Calculated properties

crystal & symmetry & case & method & result \\
\hline
4H-SiC & P63mc & S on C's site next to a vacancy of Si, 4H polytype, charge -1, spin 1/2, on the hexagonal site of C and the quasi-cubic site of Si, about C1 symmetry, nucleus: S with 3 Si at 2.16 to 2.18 Å, part of the defect, 3.02 Å from the atom with the most spin & DD-PBE0 on HSE06 geometries & e²Qq/h of ³³S 12.0 MHz; Voronoi spin population of the atom 0.021 electrons \\
encounter complex in the gas-phase protolytic reaction of WBr4F with HF yielding WBr3F2 and HBr & - & spin doublet & ωB97X-D3(BJ) & H-Br internuclear distance for the bond formed in going from reactants to products 2.46 Å; MBO(H–Br) for the bond formed during the reaction 0.06 \\